First-principles data

NaAcPo2 [R-3m], element: Na
functional: PBEsol, harmonic
PBEsol rms displacement of Na along one axis at 298 K: 0.182 Å

NaLuO2 [R-3m], element: Na
functional: PBEsol, harmonic
PBEsol rms displacement of Na along one axis at 298 K: 0.108 Å